Compound & Case & Theory & Remark & TS energy vs. isolated DB⁰ + H2(g) + h⁺ at the Si VBM [eV] & E_final − [E(isolated DB⁰) + E(H2, gas) + E(h⁺ at Si VBM)] [eV] \\
\hline
Si dangling-bond defect of the Si_2O≡Si type near the interface of HfSiO4 on Si(001) & 0.7 Å into the Si from interface 1, the upper (001) face of Si against HfSiO4, total charge +1, reaction: Si-H + H in a bond of the channel → bare Si + H2 & HSE06 & one path at one site in one model; this method missed its lab check & 0.41 & -0.28 \\